Crystal  Space group  Theory  Result
Fe₂NaO₃  No. 11  r²SCAN+U  closest Fe–O contact distance 1.95 Å; closest Na–O contact distance 2.36 Å
Ti₂Cu₂La₂Ra₂O₁₁  No. 123  DFT-r2SCAN  closest Ti–O contact distance 1.84 Å; closest Cu–O contact distance 1.98 Å; closest La–O contact distance 2.52 Å; closest Ra–O contact distance 2.82 Å
In₂AuAgPd₂Zr₂  No. 115  DFT-r2SCAN  closest Zr–Au contact distance 2.86 Å; closest Zr–Pd contact distance 2.86 Å; closest Ag–In contact distance 2.87 Å; closest Pd–In contact distance 2.87 Å
Cs2CePmS4  P2/m  r²SCAN+rVV10  closest Pm–S contact distance 2.84 Å; closest Ce–S contact distance 2.87 Å; closest Cs–S contact distance 3.48 Å